DFT results

Within DFT-PBEsol, AgCu₂Sn (Amm2) (-1% biaxial strain parallel to (100)) is found to have a mean atomic volume of 15.3 Å3/atom.
Within DFT-PBE, BiRuO₃ (R3m) (in the BiAlO₃ lattice) (remark: doubtful) is found to have a highest spin magnetic moment among all atomic sites of 0.270 μ_B.
Within DFT-PBEsol, CeLaCo₂Si₂ (P4mm) (+0.5% biaxial strain parallel to (001)) is found to have a mean atomic volume of 18.3 Å3/atom.
In₅GaP₃As₃ (Cm) was studied in PET-MAD-S 1.6 (machine-learned potential), where its lowest zone-center optical phonon frequency (negative if imaginary) equals 49.87 cm-1.
Within DFT-HSE06, BiSb₃Se₂Te₄ (Cm) (remark: doubtful: the gap is so narrow that the bands may be crossed or inverted) is found to have a theoretical smallest direct gap of 0.128 eV.
Within AM05, AgLi3H8N4 (I-4) is found to have a conduction-band effective mass of 0.50 m₀.
ordered Hf₀.₂₅Ti₀.₇₅Si₀.₇₅Ge₀.₂₅ (Pm) (+3.6% equibiaxial strain in (010), other strain components zero) was studied in PET-OMAD-S (machine-learned potential), where its elastic strain energy equals 36.32 meV per atom and its mean in-plane stress (negative in compression) equals 9.707 GPa.
Within DFT-r2SCAN, double perovskite LiBa₂ReO₆ (Fm-3m) is found to have a modulus of rigidity (Hill average) of 48.82 GPa, a Young's modulus (Voigt–Reuss–Hill average) of 124.9 GPa, a c11 of 133.0 GPa, a c12 of 74.98 GPa and a c44 of 69.22 GPa.